Relaxed structures from a DFT study of one impact of a neutral 25 eV Kr atom on amorphous SiO2 with 1.4 free OH per nm²; incident along the normal, aimed at a point 0.1 Å from the highest Si atom, on a line that passes 1.28 Å from O at the top and 1.96 Å from H 0.1 Å above the top

They can include metastable forms, forms that only their symmetry keeps from distorting, and reference structures, such as a clean host or a free molecule. Many lattices were held, and may come from another functional. Learned potentials proposed many of the starting structures, and made any amorphous part.

A slab after an impact (16 H, 116 O and 58 Si atoms), relaxed in r2SCAN with the first 38 atoms held:
190
Lattice="11.8639 12.0409 0 -12.2324 12.0409 0 0 0 24" pbc="T T F"
H -5.553 8.504 2
H 6.495 8.504 2
H 1.397 2.37 2.221
H -0.609 11.547 2.235
H 1.212 14.411 2.221
H -6.341 16.294 2.189
H 5.707 16.294 2.189
H -0.793 23.588 2.235
O 0.269 11.59 2.618
O 0.085 23.631 2.618
O 0.771 2.226 2.933
O 0.587 14.267 2.933
O -4.071 15.686 3.092
O 7.977 15.686 3.092
H -1.415 4.226 3.212
H -1.599 16.267 3.212
Si -5.477 8.685 3.449
Si 6.571 8.685 3.449
Si -5.627 15.999 3.436
Si 6.421 15.999 3.436
O -4.856 10.182 3.744
O 7.192 10.182 3.744
Si -11.461 12.805 3.654
Si 0.587 12.805 3.654
H 2.94 4.14 3.884
H 2.756 16.181 3.884
Si -2.604 3.98 4.027
Si -2.789 16.021 4.027
O -4.499 7.546 4.092
O -6.972 8.57 4.086
O 5.076 8.57 4.086
O -6.291 14.709 4.147
O 5.757 14.709 4.147
O -4.683 19.587 4.092
O -9.996 12.446 4.21
O 2.052 12.446 4.21
O -5.744 17.223 4.481
O 6.304 17.223 4.481
O -3.2 12.162 4.479
O 8.952 12.029 4.702
O -0.621 12.992 4.662
O -0.365 0.824 4.759
O -2.34 2.602 4.845
O -2.968 5.379 4.811
O 3.832 10.841 4.826
O -3.182 17.418 4.834
Si -4.38 6.184 4.997
Si -4.136 10.919 4.997
O -2.588 14.72 5.023
Si -4.599 18.233 5.01
O -8.162 10.819 5.109
Si 7.903 10.837 5.085
Si 4.131 9.307 5.184
Si -2.124 13.169 5.172
Si 10.009 13.152 5.25
Si 2.807 4.306 5.333
Si -7.824 9.252 5.316
Si 2.765 16.395 5.346
O 2.668 5.911 5.4
O 2.711 8.52 5.415
Si 3.081 12.137 5.412
Si -8.976 12.181 5.474
Si 5.095 14.615 5.626
O 2.703 17.966 5.571
O 2.643 20.501 5.578
O 4.182 13.274 5.72
Si -6.942 14.71 5.657
O -7.802 13.317 5.759
O -3.168 9.885 5.856
O 8.732 9.732 5.983
O -5.291 11.504 6.006
O 6.695 11.46 6.024
O -8.023 15.869 5.982
O 4.164 15.876 5.964
O 1.597 3.601 6.188
O 1.604 15.587 6.19
Si 2.521 7.187 6.344
Si 2.395 19.221 6.546
O -4.562 6.427 6.576
O -6.85 9.013 6.6
O 4.925 9.351 6.597
O -5.692 15.175 6.642
O -4.995 18.502 6.551
O -1.863 12.641 6.692
O 6.256 14.74 6.728
O 2.237 11.888 6.826
O -9.925 12.062 6.781
O 10.238 13.106 6.844
O 0.884 18.924 7.084
O 1.116 7.045 7.157
O -3.011 3.244 7.407
O -4.145 13.374 7.38
O 3.701 7.232 7.471
Si -3.035 9.707 7.475
Si -4.971 11.979 7.532
Si 8.864 9.523 7.614
Si 6.856 11.666 7.639
O -0.336 14.574 7.575
Si -4.497 14.927 7.719
Si 1.14 15.293 7.714
O -0.441 3.274 7.845
Si 1.179 3.401 7.763
O 7.808 12.963 7.786
Si 7.455 14.554 7.761
O 3.484 19.239 7.767
Si -1.732 2.313 7.866
Si 4.642 8.473 7.925
O -3.177 15.944 7.853
O -3.363 8.224 8.005
Si -7.194 8.296 8.026
Si -1.15 13.258 7.971
Si -4.438 6.992 8.082
O -1.555 10.087 8.075
O -4.02 10.801 8.133
Si -4.925 19.079 8.06
O -3.574 20.007 8.081
O 7.584 10.339 8.198
O -1.981 22.173 8.164
Si -10.35 12.422 8.313
Si 1.839 12.424 8.3
O 1.829 2.052 8.397
O 1.985 14.035 8.403
O -1.146 17.755 8.372
O 1.958 21.522 8.435
O 6.041 7.946 8.46
Si 0.444 18.183 8.473
O 1.58 4.806 8.552
Si 1.033 6.349 8.635
O -5.884 7.501 8.57
O 0.069 12.115 8.576
O 5.602 12.062 8.632
O -6.151 12.211 8.61
O 1.179 16.674 8.566
O -11.851 11.881 8.704
O 3.944 9.436 9.007
Si -2.155 16.642 9.007
O -7.432 9.467 9.076
O -2.244 13.191 9.13
O -5.069 17.871 9.135
O -3.95 5.9 9.186
O -5.093 14.919 9.202
O 7.06 15.04 9.23
O -0.471 6.357 9.267
Si -0.81 10.73 9.344
O -9.23 11.859 9.339
O 9.811 13.726 9.319
Si -1.037 22.838 9.333
O 2.542 11.629 9.493
O 1.857 7.413 9.602
O 0.856 19.252 9.639
Si 1.209 20.91 9.703
O 0.363 9.771 9.799
Si -8.598 10.379 9.799
O -1.218 15.565 9.805
O -0.238 21.63 10.042
Si 3.479 10.443 10.168
O 7.572 11.83 10.335
Si -6.103 12.055 10.268
Si 5.961 12.218 10.268
Si 9.028 12.682 10.337
O -2.959 17.308 10.253
O 10.156 11.506 10.428
Si -3.044 12.44 10.366
O -1.79 11.308 10.538
O -4.456 11.628 10.491
Si 1.217 8.577 10.551
H -1.69 15.188 10.568
Si -4.525 17.474 10.621
Si -3.842 5.746 10.818
O -9.554 9.459 10.821
O -7.328 11.161 10.768
Si -4.938 14.591 10.772
Si 7.251 14.77 10.818
Si -0.687 6.361 10.905
O 4.763 11.218 10.865
O -6.123 13.52 11.046
O 5.944 13.703 11.008
O 2.483 9.501 11.114
O -2.274 6.133 11.198
O -3.475 13.857 11.155
H -4.96 7.651 11.316
O 0.069 7.771 11.421
O 8.533 13.891 11.368
O -5.046 16.095 11.388
O 7.518 16.3 11.353
H -0.183 4.295 11.635
O 0.184 5.19 11.621
O -4.84 6.738 11.612
O -4.855 18.687 11.631
H -5.004 18.463 12.561
